Crystal  Case  Functional  Remark  Result
otherwise hydrogen-covered silicon (110) surface  reaction GeH4(g) → GeH3* + H* (dissociative adsorption) at two top atoms that surface each other across a trough (bare Si and bare Si), 1.25 nm² simulation cell  transition-state theory on HSE06-D3(BJ)//r²SCAN+rVV10  r2SCAN+rVV10 missed its lab check on barriers; a barrierless path may exist; the saddle may be that of another motion  log10 of the reaction rate per free site in s⁻¹ from the gas at 1 Torr and 400 °C 3.7; log10 of the reaction rate per free site in s⁻¹ from the gas at 1 Torr and 600 °C 3.5; log10 of the reaction rate per free site in s⁻¹ from the gas at 1 Torr and 800 °C 3.5; log10 of the reaction rate per free site in s⁻¹ from the gas at 1 Torr and 1000 °C 3.4
α-cristobalite SiO2(101) with 4.9 single silanols per nm²  reaction O-HfCl3* + N2H4 → O-HfCl2(NHNH2)* + HCl (co-reactant's ligand exchange; following O-H* + HfCl4 → O-HfCl3* + HCl; the grafted Hf is bonded to one O and one OH of the surface), 1.63 nm² cell  transition-state theory on ωB97M-V//r²SCAN+rVV10  r2SCAN+rVV10 missed its lab check on barriers; the products lie above the transition state; the saddle may be that of another motion  log10 of the reaction rate per free site in s⁻¹ from the gas at 1 Torr and 300 °C -1.2; log10 of the reaction rate per free site in s⁻¹ from the gas at 1 Torr and 400 °C -0.8; log10[k(100 °C)/s⁻¹], starting from the adsorbed state -7.9; log10[k(200 °C)/s⁻¹], starting from the adsorbed state -3.3; log10[k(300 °C)/s⁻¹], starting from the adsorbed state -0.3; log10[k(400 °C)/s⁻¹], starting from the adsorbed state 1.8
clean Si(001)-2×1, with one Ge atom just under the site  reaction SiH3CH3(g) → SiH2CH3* + H* (dissociative adsorption) at the two atoms of one dimer (bare Si and bare Si), 2.36 nm² cell  transition-state theory on RPBE//r²SCAN+rVV10  r2SCAN+rVV10 missed its lab check on barriers  log10 of the reaction rate per free site in s⁻¹ from the gas at 1 Torr and 400 °C -0.8; log10 of the reaction rate per free site in s⁻¹ from the gas at 1 Torr and 600 °C -0.1; log10 of the reaction rate per free site in s⁻¹ from the gas at 1 Torr and 800 °C 0.3; log10 of the reaction rate per free site in s⁻¹ from the gas at 1 Torr and 1000 °C 0.7
bare monoclinic HfO2(001)  etch step CHF3(g) → CHF2 (on 1 Hf and 1 O) + F (on 2 Hf) (CHF3 breaking its C-F bond), 1.06 nm² cell  transition-state theory on r²SCAN+rVV10  not checked against measurements; the surface is metastable, as it has a lower form  log10 of the reaction rate per free site (s⁻¹) from the gas at 1 Torr and 25 °C 3.2; log10 of the reaction rate per free site (s⁻¹) from the gas at 1 Torr and 250 °C 2.6; log10 of the reaction rate per free site (s⁻¹) from the gas at 1 Torr and 600 °C 2.6; log10 of the kinetic constant in s⁻¹ for the adsorbed molecule passing over the barrier at 25 °C 3.5; log10 of the kinetic constant in s⁻¹ for the adsorbed molecule passing over the barrier at 250 °C 7.4; log10 of the kinetic constant in s⁻¹ for the adsorbed molecule passing over the barrier at 600 °C 9.6
β-Si3N4(0001) with 6.0 surface NH2 and 6.0 surface NH species per square nanometre  reaction N-MoCl4* + N2H4 → N-MoCl3(NHNH2)* + HCl (co-reactant's ligand exchange; following N-H* + MoCl5 → N-MoCl4* + HCl; the grafted Mo is bonded to one N of the surface; one surface proton has also moved), 1.50 nm² simulation cell  transition-state theory on ωB97M-V//r²SCAN+rVV10  r2SCAN+rVV10 missed its lab check on barriers; a lower path may exist; the products lie above the transition state; the saddle may be that of another motion  log10 of the reaction rate per free site in s⁻¹ from the gas at 1 Torr and 200 °C 0.1; log10 of the reaction rate per free site in s⁻¹ from the gas at 1 Torr and 300 °C 0.4; log10 of the reaction rate per free site in s⁻¹ from the gas at 1 Torr and 400 °C 0.7; log10[k(100 °C)/s⁻¹], starting from the adsorbed state -1.2; log10[k(200 °C)/s⁻¹], starting from the adsorbed state 1.9; log10[k(300 °C)/s⁻¹], starting from the adsorbed state 3.9
otherwise hydrogen-covered germanium (110) surface  reaction Si2H6(g) → Si2H5* + H* (dissociative adsorption) at two bonded surface atoms (bare Ge and bare Ge), 1.36 nm² simulation cell  transition-state theory on rev-vdW-DF2//r²SCAN+rVV10  r2SCAN+rVV10 missed its lab check on barriers  log10 of the reaction rate per free site in s⁻¹ from the gas at 1 Torr and 300 °C -2.7; log10 of the reaction rate per free site in s⁻¹ from the gas at 1 Torr and 400 °C -2.0; log10 of the reaction rate per free site in s⁻¹ from the gas at 1 Torr and 500 °C -1.5; log10[k(300 °C)/s⁻¹], starting from the adsorbed state 5.0; log10[k(400 °C)/s⁻¹], starting from the adsorbed state 6.0; log10[k(500 °C)/s⁻¹], starting from the adsorbed state 6.8
Mo(110)-(2×1)-O surface (0.5 ML, threefold hollow sites)  reaction WF6 → WF5* + F* (dissociative adsorption), 1.12 nm² simulation cell  transition-state theory on rev-vdW-DF2//r²SCAN+rVV10  r2SCAN+rVV10 missed its lab check on barriers; a structure isn't fully relaxed  log10 of the reaction rate per free site in s⁻¹ from the gas at 1 Torr and 100 °C 3.9; log10 of the reaction rate per free site in s⁻¹ from the gas at 1 Torr and 200 °C 3.2; log10 of the reaction rate per free site in s⁻¹ from the gas at 1 Torr and 300 °C 2.7; log10 of the reaction rate per free site in s⁻¹ from the gas at 1 Torr and 400 °C 2.5; log10[k(100 °C)/s⁻¹], starting from the adsorbed state 11.2; log10[k(200 °C)/s⁻¹], starting from the adsorbed state 11.5
H/GaN(000-1)  reaction GaH(g) + H* → GaH2* (insertion in a surface bond) at a surface N atom, H coverage of 3/4 monolayer, surface supercell of 1.05 nm²  transition-state theory on ωB97M-V//r²SCAN+rVV10  not checked against measurements  log10 of the reaction rate per free site in s⁻¹ from the gas at 1 Torr and 700 °C 2.6; log10 of the reaction rate per free site in s⁻¹ from the gas at 1 Torr and 900 °C 2.8; log10 of the reaction rate per free site in s⁻¹ from the gas at 1 Torr and 1100 °C 2.9; log10[k(700 °C)/s⁻¹], starting from the adsorbed state 5.6; log10[k(900 °C)/s⁻¹], starting from the adsorbed state 6.9; log10[k(1100 °C)/s⁻¹], starting from the adsorbed state 7.8
otherwise H-terminated 4H-SiC(0001) with bilayer steps  reaction H(g) + F* → HF(g) (abstraction by a radical) at a surface C atom at a step's edge, adjacent C-H group, surface supercell of 2.62 nm²  transition-state theory on rev-vdW-DF2//r²SCAN+rVV10  r2SCAN+rVV10 missed its lab check on barriers; a barrierless path may exist  log10 of the reaction rate per free site in s⁻¹ from the gas at 1 Torr and 1100 °C 4.4; log10 of the reaction rate per free site in s⁻¹ from the gas at 1 Torr and 1350 °C 4.6; log10 of the reaction rate per free site in s⁻¹ from the gas at 1 Torr and 1600 °C 4.8
clean (2×1)-reconstructed Si0.75Ge0.25(001) under −1.0% epitaxial strain, matched to Si  reaction Si2H6(g) → Si2H5* + H* (dissociative adsorption) at the two atoms of one dimer (bare Ge and bare Ge), 2.36 nm² simulation cell  transition-state theory on rev-vdW-DF2//r²SCAN+rVV10  r2SCAN+rVV10 missed its lab check on barriers; one random arrangement of the alloy  log10 of the reaction rate per free site in s⁻¹ from the gas at 1 Torr and 400 °C 0.0; log10 of the reaction rate per free site in s⁻¹ from the gas at 1 Torr and 600 °C 0.3; log10 of the reaction rate per free site in s⁻¹ from the gas at 1 Torr and 800 °C 0.6; log10 of the reaction rate per free site in s⁻¹ from the gas at 1 Torr and 1000 °C 0.8; log10[k(400 °C)/s⁻¹], starting from the adsorbed state 7.5; log10[k(600 °C)/s⁻¹], starting from the adsorbed state 8.5
AlN(10-10), with one NH2 on each top Al and one H on each top N  reaction N-AlMeCl* + NH3 → N-AlCl(NH2)* + CH4 (co-reactant's ligand exchange; following N-H* + AlMe2Cl → N-AlMeCl* + CH4; the grafted Al is bonded to one N and one NH2 of the surface), 0.93 nm² cell  transition-state theory on r²SCAN+rVV10  this method missed its lab check on barriers  log10 of the reaction rate per free site in s⁻¹ from the gas at 1 Torr and 100 °C -12.4; log10 of the reaction rate per free site in s⁻¹ from the gas at 1 Torr and 200 °C -9.2; log10 of the reaction rate per free site in s⁻¹ from the gas at 1 Torr and 300 °C -7.1; log10 of the reaction rate per free site in s⁻¹ from the gas at 1 Torr and 400 °C -5.6; log10[k(100 °C)/s⁻¹], starting from the adsorbed state -6.9; log10[k(200 °C)/s⁻¹], starting from the adsorbed state -2.7
LaF3(0001) slab  ligand transfer F* + SiCl(CH3)3 → Cl* + SiF(CH3)3, which hands Cl to a top La atom (originally bonded to 9 F), in-plane supercell area: 1.33 nm2  transition-state theory on HSE06-D3(BJ)//r²SCAN+rVV10  r2SCAN+rVV10 missed its lab check on barriers  log10 of the reaction rate per free site (s⁻¹) from the gas at 1 Torr and 150 °C -2.0; log10 of the reaction rate per free site (s⁻¹) from the gas at 1 Torr and 250 °C -1.8; log10 of the reaction rate per free site (s⁻¹) from the gas at 1 Torr and 350 °C -1.5; log10 of the kinetic constant in s⁻¹ for the adsorbed molecule passing over the barrier at 150 °C 2.2; log10 of the kinetic constant in s⁻¹ for the adsorbed molecule passing over the barrier at 250 °C 3.9; log10 of the kinetic constant in s⁻¹ for the adsorbed molecule passing over the barrier at 350 °C 5.0
clean Ge(001)-2x1  reaction SiH4(g) → SiH3* + H* (dissociative adsorption; SiH3 goes to the P atom and H to the Ge atom) at the two atoms of one dimer (bare Ge and bare P), 2.56 nm² simulation cell  transition-state theory on rev-vdW-DF2//r²SCAN+rVV10  r2SCAN+rVV10 missed its lab check on barriers  log10 of the reaction rate per free site in s⁻¹ from the gas at 1 Torr and 300 °C 0.3; log10 of the reaction rate per free site in s⁻¹ from the gas at 1 Torr and 400 °C 0.7; log10 of the reaction rate per free site in s⁻¹ from the gas at 1 Torr and 500 °C 0.9; log10[k(300 °C)/s⁻¹], starting from the adsorbed state 7.5; log10[k(400 °C)/s⁻¹], starting from the adsorbed state 8.1; log10[k(500 °C)/s⁻¹], starting from the adsorbed state 8.6